| formula | space group | functional | result |
|---|---|---|---|
| Pt2Ho3(101) | P4/mbm, tetragonal | r2SCAN | E_vac − EF 3.07 eV |
| AgTi2C | P-3m1, trigonal | PBEsol | V/N 13.8 Å3/atom |
| Al2InTa | I4/mmm, tetragonal | r2SCAN | density ρ 8.34 g/cm3; E_hull (compound itself excluded from the hull) 167 meV atom⁻¹; E_coh 4.48 eV per atom; DOS at EF 0.12 per eV per atom |
| Ag2Sc2SF6 | Fd-3m | r2SCAN | density ρ 4.42 g/cm3; E_hull (compound itself excluded from the hull) 79 meV atom⁻¹; E_coh 5.04 eV per atom |